the pre-reaction complex of the gas-phase reaction CH3CH2OH + Si(OCH3)(OSiH3)3 → Si(OH)(OSiH3)3 + CH3CH2OCH3 (singlet; second reactant: a molecular model of a methoxy group; surface modeled: silica) was studied in ωB97M-V//ωB97X-D3(BJ) (remark: not checked against measurements), where its enthalpy at 298 K relative to the separated reactants equals -32.3 kJ/mol. the gas-phase ReF6 + Al(CH3)3 ligand-exchange product complex before dissociation into Re(CH3)F5 and Al(CH3)2F (spin-1/2 state) was studied in PW6B95-D3(BJ)//ωB97X-D3(BJ) (remark: not checked against measurements; strong spin-orbit coupling is left out), where its enthalpy at 298 K relative to the separated reactants equals -210.9 kJ/mol. Within ωB97M-V//ωB97X-D3(BJ), an intermediate of the gas-phase oxidative addition Ru(dmbd)(CO)2 + HCl → RuH(dmbd)Cl(CO)2 (singlet, with both the old and the new bonds; dmbd: 2,3-dimethylbutadiene) (remark: not checked against measurements) is found to have an enthalpy at 298 K relative to the separated reactants of -35.0 kJ/mol. Within PBE0-D3(BJ)//ωB97X-D3(BJ), the product complex of the gas-phase ligand exchange AlF3 + BCl3 → AlClF2 + BCl2F (singlet) (remark: not checked against measurements) is found to have an enthalpy at 298 K relative to the separated reactants of -113.2 kJ/mol. the product complex of the gas-phase silylation Al(CH3CH(CH3)O)(CH3)2 + SiH4 → Al(SiH3)(CH3)2 + CH3CH(CH3)OH (singlet) was studied in PW6B95-D3(BJ)//ωB97X-D3(BJ) (remark: not checked against measurements), where its enthalpy at 298 K relative to the separated reactants equals 45.3 kJ/mol. an intermediate of the gas-phase ligand exchange Ir(acac)(CO)2 + SiH2Cl2 → IrCl(CO)2 + SiH2ClOC(CH3)(CHC(CH3)(O)) (singlet, with both the old and the new bonds; acac: acetylacetonate) was studied in PBE0-D3(BJ)//ωB97X-D3(BJ) (remark: not checked against measurements), where its enthalpy at 298 K relative to the separated reactants equals 82.1 kJ/mol. the pre-reactive complex of the abstraction TaI5 + SiCl3 → TaI4 + SiCl3I in the gas phase (spin-1/2 state) was studied in ωB97M-V//ωB97X-D3(BJ) (remark: not checked against measurements; strong spin-orbit coupling is left out), where its enthalpy at 298 K relative to the separated reactants equals -13.2 kJ/mol. Within PW6B95-D3(BJ)//ωB97X-D3(BJ) (ωB97X-V for some structures), the reactant complex of the gas-phase oxidative addition Ru(PhEt) + HI → RuH(PhEt)I (triplet; PhEt: ethylbenzene) (remark: not checked against measurements) is found to have an enthalpy at 298 K relative to the separated reactants of -75.5 kJ/mol. the pre-reaction complex of the gas-phase silylation AlH(CH3)2 + SiH2Cl2 → AlH(SiHCl2)(CH3) + CH4 (2S+1 = 1) was studied in ωB97M-V//ωB97X-D3(BJ) (remark: not checked against measurements), where its enthalpy at 298 K relative to the separated reactants equals -30.6 kJ/mol. the pre-reactive complex of the abstraction ZrCl4 + CH3 → ZrCl3 + CH3Cl in the gas phase (spin-1/2 state) was studied in ωB97M-V//ωB97X-D3(BJ) (remark: not checked against measurements), where its enthalpy at 298 K relative to the separated reactants equals -17.2 kJ/mol. the reactant complex of the gas-phase reaction MoH2Cp2 + SiF(OSiH3)3 → MoHCp2F + SiH(OSiH3)3 (singlet; second reactant: a molecular model of a fluoride; surface modeled: silica) was studied in r²SCAN-D4//ωB97X-D3(BJ) (remark: not checked against measurements), where its enthalpy at 298 K relative to the separated reactants equals -31.0 kJ/mol. Within r²SCAN-D4//ωB97X-D3(BJ), the product complex of the gas-phase protolysis MoCp(CO)2(NO) + CH3OH → Mo(CH3O)(CO)2(NO) + CpH (2S+1 = 1) (remark: not checked against measurements) is found to have an enthalpy at 298 K relative to the separated reactants of 56.9 kJ/mol.